At the mBEEF level, Au6LiAgZn4 in I4/mmm (remark: doubtful: it includes the strain energy of another functional's geometry) shows an enthalpy of mixing ΔH_mix from the P4/mmm end members Au3AgZn2 and Au3LiZn2 of -0.311 meV atom⁻¹.